Compound & Space group & Case & Theory & Result \\
\hline
IrPTe(001) slab & P2$_1$3, No. 198 & 12.0 Å thin film & HISS & calculated VBM–CBM gap 1.1 eV \\
Zn$_8$SSe$_7$ & Cm, No. 8 & neutral sulfur on the selenium site (site 5 of 5), 32-atom supercell & HSE06 & calculated widest band gap in the vicinity of the Fermi level 2.472 eV; calculated HOMO-LUMO gap 2.472 eV \\